Computed values

| Compound | Space group | Case | Functional | Remark | Result |
|---|---|---|---|---|---|
| ordered PdIn₀.₅Al₀.₅ | P4/mmm | (110) slab, 17.3 Å film | DFT (r2SCAN) | - | mean nearest-neighbour distance 2.640 Å; z_max − z_min of the slab's atomic positions 15.65 Å; shortest nearest-neighbor distance 2.514 Å |
| Ga₃Al₃As₄Sb₂ | Pmm2 | neutral Ga-on-Sb antisite defect (GaSb) (site 2 of 2), 24-atom cell | DFT (LDA) | - | total spin magnetic moment of the cell 0.004 μ_B; maximum local spin moment 0.001 μ_B |
| CsBrF6 | R-3m | I substituting for Br, 1 in 4 | DFT (LDA) | doubtful: it includes the strain energy of another functional's geometry | energy of substitution -2.90 eV |
| UB₂ | P6/mmm | Nb substitutional on U (NbU), 1 in 12 | hybrid DFT (HSE06) | - | energy of substitution 0.36 eV |
| Li₂Ba₂SbBi | P-6m2 | - | DFT (PBEsol) | without LO-TO splitting | highest-frequency Γ mode without LO–TO splitting 331 cm^-1 |
| Sc₁₀In₃Sb₃ | P-62m | Mn substitutional on Sc (MnSc) (next to 3 In, 3 Sb and 2 Sc), 1 in 20 | DFT (PBEsol) | - | density of states within about 0.4 eV of the Fermi energy 0.875 states/eV per atom; spin polarization P close to the Fermi level -0.58 %; total spin magnetic moment of the cell 2.84 μ_B; maximum local spin moment 3.380 μ_B |
| ordered CsYS₁.₅Te₀.₅ | P3m1 | (11-20) slab, 10.3 Å film | hybrid DFT (HSE06) | - | mean nearest-neighbour distance 2.879 Å; z_max − z_min of the slab's atomic positions 10.11 Å; shortest nearest-neighbor distance 2.586 Å |
| NiAlS₂ | I-42d | (110) slab, 7.3 Å film | hybrid DFT (HSE06) | - | maximum local spin moment 0.977 μ_B |
| Hf3Zr5N8 | P-1 | neutral Zr vacancy (site 2 of 3), 32-atom cell, from the pure elements | DFT (r2SCAN) | - | ΔE_f 2.46 eV |
| Y6Zn5Sn | Immm | - | SCAN+rVV10 | doubtful: it includes the strain energy of another functional's geometry | ΔH_f -0.52 eV/atom |
| NbPdSi | Pnma | (110) surface, 8.1 Å film | HISS | - | density of states within about 0.2 eV of the Fermi energy 0.452 states/eV per atom |
| Ti₂CuPtAl₄ | P4/mmm | - | DFT (r2SCAN) | - | mixing enthalpy with respect to P4/mmm TiCuAl₂ and P4/mmm TiPtAl₂ -32.21 meV atom⁻¹ |
| Sc₃Zr | P-6m2 | (11-20) slab, 6.5 Å film | DFT (LDA) | - | density of states within about 0.2 eV of the Fermi energy 1.842 states/eV per atom |
| alpha-P3N5 | C2/c | Ge substituting for P (site 1 of 2), 1 in 12 | DFT (PBEsol) | doubtful: the moment doesn't fit the electron count, so bands are partly filled on this k-mesh | total spin magnetic moment of the cell 0.871 μ_B; maximum local spin moment 0.124 μ_B |
| V₄AlSe₈ | F-43m | - | PBEsol+DMFT | - | maximum PM-phase persistent d-shell moment 1.071 μ_B; highest instantaneous on-site magnetic moment of the d electrons 2.089 μ_B |
| ordered Ti₃Al₀.₅In₀.₅O | Amm2 | - | DFT (r2SCAN) | - | ΔH_f -1.34 eV/atom |
| Sc₄CoNi₃ | P4/mmm | - | BEEF-vdW | - | calculated bandgap energy 0.00 eV |
| HgMoNi₂ | P4/mmm | - | DFT (LDA) | - | density of states within about 0.4 eV of the Fermi energy 0.721 states/eV per atom |
| Fr₂KYBr₆ | Fm-3m | (110) slab, 16.5 Å film | DFT (PBEsol) | - | E_vac − E_VBM 6.19 eV |
| Ba2SrIn | P4/mmm | La substituting for Sr, 1 in 8 | SevenNet-l3i5 (machine-learned potential) | - | energy of substitution 0.76 eV |
| double perovskite CaHe₂ZrF₆ | - | (110) slab, 9.0 Å film | DFT (r2SCAN) | - | surface formation energy 0.62 J/m² |
| Ti2Se3 | P21/m | - | hybrid DFT (HSE06) | doubtful: the average over energy may be far from the value at the Fermi level itself, and can even change the other way | density of states within about 0.4 eV of the Fermi energy 0.251 states/eV per atom |
| NbO | - | (110)-oriented slab, about 10 Å thick, with Sb for the outermost Nb | DFT (PBEsol) | - | workfunction 4.16 eV |
| Hf₄InN | P2/m | - | DFT (r2SCAN) | - | unit-cell edge length a 5.426 Å; lattice constant b 3.224 Å; cell parameter along the c axis 12.99 Å; conventional-cell β 98.25 deg |
| Hf₂NbCN₂ | I4mm | - | DFT (PBEsol) | without LO-TO splitting | highest-frequency Γ mode without LO–TO splitting 606 cm^-1 |
| ordered In₀.₅Ga₀.₅S₀.₅Se₀.₅ | Pmn2₁ | - | HSEsol | - | calculated bandgap energy 1.81 eV |
| monoclinic Ba₂BiSbO₆ | - | (010) slab, 6.0 Å film | hybrid DFT (HSE06) | - | conduction band minimum below the vacuum level 2.36 eV |
| MgY₂MnB | P4/mmm | - | hybrid DFT (HSE06) | - | Debye temperature from elastic constants 419.0 K |
| CrIr₃ | Pm-3m | Nb substitutional on Ir (NbIr), 1 in 24 | MACE-MPA-0 (machine-learned potential) | - | energy of substitution 0.11 eV |
| ordered W₀.₅Mo₀.₅S₁.₅Te₀.₅ | R3m | - | DD-r2SCANH | - | calculated maximum bandgap in the neighbourhood of the Fermi energy 0.787 eV; calculated energy gap between occupied and unoccupied states 0.787 eV |
| InAlS₃ | - | 2D slab | hybrid DFT (HSE06) | - | calculated maximum bandgap in the neighbourhood of the Fermi energy 3.264 eV; calculated energy gap between occupied and unoccupied states 3.264 eV |
| ZnN₆ | C2 | F substitutional on N (FN) (site 4 of 8), 2.78% F | DFT (r2SCAN) | - | total spin magnetic moment of the cell 2 μ_B; maximum local spin moment 0.614 μ_B |